Calculated properties

## ScRh6GeP3 (P-6)
DFT (r2SCAN) results
heat of formation: -0.91 eV atom⁻¹

## Ba3ScBi3 (P2_1/c)
r2SCAN+rVV10 results
heat of formation: -1.11 eV atom⁻¹

## Pb8Zn(BO3)6 (R-3)
DFT (r2SCAN) results
heat of formation: -1.93 eV atom⁻¹

## VRh2Ir (Cmcm)
DFT (r2SCAN) results
heat of formation: -0.47 eV atom⁻¹

## WNiPt2 (Pmmm)
DFT (r2SCAN) results
heat of formation: -0.22 eV atom⁻¹

## LiNpCl6 (C2/m)
r2SCAN+rVV10 results
heat of formation: -1.91 eV atom⁻¹

## CoPd2Pt (P4/mmm)
DFT (r2SCAN) results
heat of formation: -0.02 eV atom⁻¹

## Co3(AsO4)2 (P2_1/c)
r2SCAN+U results
heat of formation: -1.44 eV atom⁻¹
measured: Co3(AsO4)2 (phase not stated): formation enthalpy -1864.3 kJ/mol (298.15 K)

## La13Ga2 (P-1)
DFT (r2SCAN) results
heat of formation: -0.16 eV atom⁻¹

## Rb6MnP4 (P6_3mc)
r2SCAN+rVV10 results
heat of formation: -0.37 eV atom⁻¹

## YAg5Al7 (Imm2)
DFT (r2SCAN) results
heat of formation: -0.18 eV atom⁻¹

## RbCaSbCl6 (P312)
r2SCAN+rVV10 results
heat of formation: -1.92 eV atom⁻¹